Within RPBE on r²SCAN geometries, an extra Rh atom in amorphous WN (relaxed from the largest voids, mean over sites) (remark: the same calculation in r2SCAN missed its lab check; a learned potential made the glass; the glass settled further at some sites; single hops understate the barrier to diffusion) is found to have a barrier of the easiest single hop of 1.30 eV and a solution energy at the easiest hop's saddle (against bulk Rh) of 2.10 eV.
Within RPBE on r²SCAN geometries, interstitially incorporated Hg in amorphous Pd78Cu6Si16 (relaxation started from the biggest holes in the network, averaged over sites) (remark: the same calculation in r2SCAN missed its lab check; a learned potential made the glass; single hops understate the barrier to diffusion) is found to have a barrier of the easiest single hop of 0.66 eV.
Within PBEsol on r²SCAN geometries, interstitially incorporated Mo in amorphous Ta2N (relaxation started from the biggest holes in the network, averaged over sites) (remark: the same calculation in r2SCAN missed its lab check; a learned potential made the glass; other atoms move most in some hops; some hops don't start from their lowest state; single hops understate the barrier to diffusion) is found to have a barrier of the easiest single hop of 1.68 eV and a solution energy at the easiest hop's saddle (against bulk Mo) of 2.05 eV.
interstitially incorporated Ir in amorphous TiN (relaxation started from the biggest holes in the network, averaged over sites) was studied in PBEsol on r²SCAN geometries (remark: the same calculation in r2SCAN missed its lab check; a learned potential made the glass; single hops understate the barrier to diffusion), where its barrier of the easiest single hop equals 2.37 eV and its solution energy at the easiest hop's saddle (against bulk Ir) equals 3.18 eV.
interstitially incorporated W in amorphous WN (relaxation started from the biggest holes in the network, averaged over sites) was studied in PBEsol on r²SCAN geometries (remark: the same calculation in r2SCAN missed its lab check; a learned potential made the glass; single hops understate the barrier to diffusion), where its barrier of the easiest single hop equals 1.46 eV and its solution energy at the easiest hop's saddle (against bulk W) equals 1.68 eV.
Within RPBE on r²SCAN geometries, an extra Re atom in amorphous Ta2N (relaxed from the largest voids, mean over sites) (remark: the same calculation in r2SCAN missed its lab check; a learned potential made the glass; a lower path may be missing; single hops understate the barrier to diffusion) is found to have a barrier of the easiest single hop of 1.73 eV and a solution energy at the easiest hop's saddle (against bulk Re) of 2.37 eV.
Within RPBE on r²SCAN geometries, an extra Ru atom in amorphous Ru50Ta50 (relaxed from the largest voids, mean over sites) (remark: the same calculation in r2SCAN missed its lab check; a learned potential made the glass; single hops understate the barrier to diffusion) is found to have a barrier of the easiest single hop of 1.05 eV.
Within r²SCAN, interstitially incorporated Mo in amorphous TaN (relaxation started from the biggest holes in the network, averaged over sites) (remark: this method missed its lab check; a learned potential made the glass; the glass settled further at some sites; single hops understate the barrier to diffusion) is found to have a barrier of the easiest single hop of 1.87 eV and a solution energy at the easiest hop's saddle (against bulk Mo) of 2.82 eV.
interstitially incorporated Nb in amorphous W2N (relaxation started from the biggest holes in the network, averaged over sites) was studied in PBEsol on r²SCAN geometries (remark: the same calculation in r2SCAN missed its lab check; a learned potential made the glass; other atoms move most in some hops; the glass settled further at some sites; single hops understate the barrier to diffusion), where its barrier of the easiest single hop equals 1.68 eV and its solution energy at the easiest hop's saddle (against bulk Nb) equals 0.81 eV.
Within RPBE on r²SCAN geometries, interstitially incorporated Mo in amorphous Ti42Si8N50 (relaxation started from the biggest holes in the network, averaged over sites) (remark: the same calculation in r2SCAN missed its lab check; a learned potential made the glass; other atoms move most in some hops; single hops understate the barrier to diffusion) is found to have a barrier of the easiest single hop of 1.40 eV and a solution energy at the easiest hop's saddle (against bulk Mo) of 2.34 eV.
interstitially incorporated Ta in amorphous Ta75Si25 (relaxation started from the biggest holes in the network, averaged over sites) was studied in PBEsol on r²SCAN geometries (remark: the same calculation in r2SCAN missed its lab check; a learned potential made the glass; some hops don't start from their lowest state; other atoms move most in some hops; single hops understate the barrier to diffusion), where its barrier of the easiest single hop equals 1.72 eV and its solution energy at the easiest hop's saddle (against bulk Ta) equals 3.19 eV.
Within r²SCAN, interstitially incorporated Ti in amorphous Ta50N32O18 (relaxation started from the biggest holes in the network, averaged over sites) (remark: this method missed its lab check; a learned potential made the glass; single hops understate the barrier to diffusion) is found to have a barrier of the easiest single hop of 1.24 eV and a solution energy at the easiest hop's saddle (against bulk Ti) of 0.04 eV.
interstitially incorporated Al in amorphous Ta40W35Si25 (relaxation started from the biggest holes in the network, averaged over sites) was studied in r²SCAN (remark: this method missed its lab check; a learned potential made the glass; some hops end in hardly any well; other atoms move most in some hops; some hops don't start from their lowest state; the glass settled further at some sites; single hops understate the barrier to diffusion), where its barrier of the easiest single hop equals 1.25 eV and its solution energy at the easiest hop's saddle (against bulk Al) equals 1.79 eV.
Within RPBE on r²SCAN geometries, an extra Mg atom in amorphous Ti37Al27C36 (relaxed from the largest voids, mean over sites) (remark: the same calculation in r2SCAN missed its lab check; a learned potential made the glass; single hops understate the barrier to diffusion) is found to have a barrier of the easiest single hop of 1.11 eV and a solution energy at the easiest hop's saddle (against bulk Mg) of 1.82 eV.
Within PBEsol on r²SCAN geometries, interstitially incorporated Ag in amorphous WN (relaxation started from the biggest holes in the network, averaged over sites) (remark: the same calculation in r2SCAN missed its lab check; a learned potential made the glass; the glass settled further at some sites; a lower path may be missing; other atoms move most in some hops; single hops understate the barrier to diffusion) is found to have a barrier of the easiest single hop of 1.68 eV and a solution energy at the easiest hop's saddle (against bulk Ag) of 3.25 eV.
Within PBEsol on r²SCAN geometries, interstitially incorporated Ru in amorphous Ti38B25N37 (relaxation started from the biggest holes in the network, averaged over sites) (remark: the same calculation in r2SCAN missed its lab check; a learned potential made the glass; single hops understate the barrier to diffusion) is found to have a barrier of the easiest single hop of 1.62 eV and a solution energy at the easiest hop's saddle (against bulk Ru) of 1.95 eV.
Within PBEsol on r²SCAN geometries, interstitially incorporated Mg in amorphous TaN (relaxation started from the biggest holes in the network, averaged over sites) (remark: the same calculation in r2SCAN missed its lab check; a learned potential made the glass; the glass settled further at some sites; some hops end in hardly any well; single hops understate the barrier to diffusion) is found to have a barrier of the easiest single hop of 1.84 eV and a solution energy at the easiest hop's saddle (against bulk Mg) of 1.90 eV.
interstitially incorporated Ru in amorphous Ta39Al14N47 (relaxation started from the biggest holes in the network, averaged over sites) was studied in PBEsol on r²SCAN geometries (remark: the same calculation in r2SCAN missed its lab check; a learned potential made the glass; single hops understate the barrier to diffusion), where its barrier of the easiest single hop equals 1.27 eV and its solution energy at the easiest hop's saddle (against bulk Ru) equals 2.67 eV.
Within r²SCAN, an extra Mo atom in amorphous Ru50Zr50 (relaxed from the largest voids, mean over sites) (remark: this method missed its lab check; a learned potential made the glass; some hops end in hardly any well; other atoms move most in some hops; some hops don't start from their lowest state; single hops understate the barrier to diffusion) is found to have a barrier of the easiest single hop of 0.98 eV.
interstitially incorporated Rh in amorphous Ni60Nb40 (relaxation started from the biggest holes in the network, averaged over sites) was studied in RPBE on r²SCAN geometries (remark: the same calculation in r2SCAN missed its lab check; a learned potential made the glass; other atoms move most in some hops; single hops understate the barrier to diffusion), where its barrier of the easiest single hop equals 1.16 eV.
Within PBEsol on r²SCAN geometries, interstitially incorporated Al in amorphous W64B20N16 (relaxation started from the biggest holes in the network, averaged over sites) (remark: the same calculation in r2SCAN missed its lab check; a learned potential made the glass; other atoms move most in some hops; single hops understate the barrier to diffusion) is found to have a barrier of the easiest single hop of 1.34 eV and a solution energy at the easiest hop's saddle (against bulk Al) of 1.69 eV.
an extra Na atom in amorphous Ti37Al27C36 (relaxed from the largest voids, mean over sites) was studied in RPBE on r²SCAN geometries (remark: the same calculation in r2SCAN missed its lab check; a learned potential made the glass; the glass settled further at some sites; other atoms move most in some hops; single hops understate the barrier to diffusion), where its barrier of the easiest single hop equals 0.98 eV and its solution energy at the easiest hop's saddle (against bulk Na) equals 2.92 eV.
Within r²SCAN, interstitially incorporated Zr in amorphous TiN (relaxation started from the biggest holes in the network, averaged over sites) (remark: this method missed its lab check; a learned potential made the glass; the glass settled further at some sites; single hops understate the barrier to diffusion) is found to have a barrier of the easiest single hop of 2.33 eV and a solution energy at the easiest hop's saddle (against bulk Zr) of 1.11 eV.
interstitially incorporated Ag in amorphous Ti42C17N41 (relaxation started from the biggest holes in the network, averaged over sites) was studied in RPBE on r²SCAN geometries (remark: the same calculation in r2SCAN missed its lab check; a learned potential made the glass; the glass settled further at some sites; single hops understate the barrier to diffusion), where its barrier of the easiest single hop equals 0.98 eV and its solution energy at the easiest hop's saddle (against bulk Ag) equals 2.65 eV.